Calculations on a vacuum-separated HfO2 (-111) slab containing 6 cation layers and constructed from the monoclinic structure (space group P21/c) (bare, doped with 2 N for O and 1 O vacancy per 44 Å² cell, dopants in the middle layers) with one-shot HSE06 on r2SCAN+rVV10 orbitals and geometries (remark: not checked against measurements; the k-mesh can miss a band edge) yield a depth of the valence band maximum below the higher of the two surface vacuum levels of 7.61 eV, an ionization energy (IE) on the side with the lower vacuum energy of 7.32 eV, a depth of the conduction band minimum below the higher of the two surface vacuum levels of 3.34 eV, an electron affinity (E_vac − EC), lower-E_vac surface of 3.04 eV and a calculated bandgap energy (counting any surface states) of 4.3 eV. Calculations on an unsupported (111) nanosheet comprising 5 cationic layers of orthorhombic Pca21-ZrO2 (bulk P along [001], 4 surface oxygen per face per 46 Å² cell replaced, each by 2 fluorine atoms) with r2SCAN+rVV10 (remark: the same calculation in HSE06 missed its lab check; the k-mesh can miss a band edge) yield a bulk-based ionization potential (IP) of the positive polar face of 8.53 eV and an IP (bulk VBM, P⁻ surface) of 9.22 eV. With r2SCAN+rVV10, we obtain for a Pbcn Hf0.5Zr0.5O2 (010) slab in vacuum (4 cation layers) (4.9 x 5.7 x 5.2 Å reference cell for hkl, interleaved Hf and Zr planes, uncovered surfaces) (remark: not checked against measurements; the k-mesh can miss a band edge) a depth of the valence band maximum below the higher of the two surface vacuum levels of 7.27 eV, an ionization energy (IE) on the side with the lower vacuum energy of 7.10 eV, a depth of the conduction band minimum below the higher of the two surface vacuum levels of 2.98 eV, an electron affinity (E_vac − EC), lower-E_vac surface of 2.81 eV and a calculated bandgap energy (counting any surface states) of 4.3 eV.